Simulation summary

compound; space group; system; expt.; method; remark; result
rubidium calcium cadmium fluoride Rb2CaCdF6; P4/mbm; -; -; r2SCAN; -; enthalpy of formation -3.22 eV/atom
CdZnSi2P4; I-4; -; -; HSE06; -; volume per atom 20.1 Å3/atom
lithium barium silver telluride Li3Ba2AgTe4; P-3m1; -; -; r²SCAN+rVV10; -; magnetic moment 0.00 μB per atom
DyRh2B2; I4/mmm; (001) surface; -; r2SCAN; -; CH4 adsorption energy ΔE_ads in the molecular state from r2SCAN -0.09 eV
rock-salt LaS; Fm-3m; -; formation enthalpy = -109 kcal/mol (298 K); r²SCAN+rVV10; -; enthalpy of formation -2.47 eV/atom
AcAsSe; Pnma; -; -; r2SCAN; -; volume per atom 28.6 Å3/atom
lanthanum bismuth tungsten oxide LaBi15W8O48; P1; -; -; r²SCAN+rVV10; -; "shear modulus G 54 GPa; Young's modulus 128 GPa"
silver niobium sulfide Ag2Nb3S6; Cmc21; (001) surface; -; r2SCAN; -; H2 adsorption energy ΔE_ads in the molecular state from r2SCAN -0.26 eV
palladium copper antimonide Pd8CuSb2; Immm; -; -; r2SCAN; -; enthalpy of formation -0.33 eV/atom
strontium calcium beryllium oxide SrCaBe3O5; P3; -; -; r²SCAN+rVV10; -; volume per atom 11.8 Å3/atom
Ba5MgSc2Mo2O15; R-3m; -; -; r²SCAN, harmonic; -; "r2SCAN wavenumber of the lowest Γ-point optical phonon (negative when imaginary) 78 cm⁻¹; r2SCAN frequency of the highest-lying Γ phonon before the LO-TO correction 789 cm⁻¹; lowest phonon frequency at cell-doubling wave vectors from r2SCAN (negative values denote imaginary modes) 45 cm⁻¹; r²SCAN minimum phonon frequency (negative if imaginary, otherwise set to 0) 0 cm⁻¹; highest r2SCAN phonon frequency 790 cm⁻¹; average phonon frequency (r2SCAN) 311 cm⁻¹"
CsHf16Si16Sb8Te8; C2/m; -; -; r²SCAN+rVV10; -; calculated electronic band gap 0.00 eV
CuSc3SiS7(0001) slab; R-3; -; -; r2SCAN; -; E_vac − E_VBM 6.03 eV
Rb4Ba4TiNb2WO15(O2); P1; -; -; HSE06; -; calculated electronic band gap 5.03 eV
intermetallic Ba2PtAu2; Cmcm; -; -; PBEsol; -; magnetic moment 0.00 μB per atom
MgGeP2; P41212; -; -; r2SCAN; -; volume per atom 23.0 Å3/atom
intermetallic HfTaOsSn(001) slab; P4/nmm; -; -; r2SCAN; -; surface energy σ 0.28 J m-2
intermetallic Zr4Pt7Zn5; P-43m; -; -; r²SCAN+rVV10; -; magnetic moment 0.00 μB per atom
Mo17FeSi36; P4/mmm; -; -; HSE06; -; calculated electronic band gap 0.00 eV
Rh3TlAl2; P4/mmm; -; -; PBEsol; -; "D_calc 10.77 g/cc; E_compound − E_competing phases 36 meV atom⁻¹; density of states at the Fermi level 0.32 per eV per atom"
CsSc4Fe2Te2; P4/mmm; -; -; r2SCAN; the magnetic order is undecided; "maximum magnetic moment on an individual atom 2.28 Bohr magnetons; magnetisation μ_0M 0.05 T; abs((N_↑ − N_↓)/(N_↑ + N_↓)) at E_F 9 %; energy change from FM to the most stable non-FM ordering 0.0 meV per magnetic atom"
palladium hafnium telluride PdHf2Te2; I4/mmm; -; -; PBEsol; -; volume per atom 21.6 Å3/atom
vanadium telluride V9Te8; P1; -; -; r²SCAN+rVV10; -; "shear modulus G 31 GPa; Young's modulus 78 GPa"
CaAl12O19; P63/mmc; N on O's site; -; the study of a defect (r²SCAN, against HSE06's band edges); -; mid-gap defect formation energy in the most favourable chemical-potential limit 0.61 eV